DFT results

crystal & case & functional & remark & result \\
\hline
two-atom system of uncharged As and Tc in free space & lowest electronic state found, relative to the separate atoms & scalar-relativistic ωB97M-V & not checked against measurements & interaction energy (2.2 Å apart) -2.261 eV \\
two-atom system of uncharged K and Ti in free space & lowest electronic state found, relative to the separate atoms & scalar-relativistic r2SCAN & not checked against measurements & interaction energy (0.2 Å apart) 8078.2 eV; interaction energy (0.25 Å apart) 5154.8 eV; interaction energy (0.3 Å apart) 3391.4 eV; interaction energy (0.35 Å apart) 2321.9 eV; interaction energy (0.4 Å apart) 1640.0 eV; interaction energy (0.45 Å apart) 1188.9 eV \\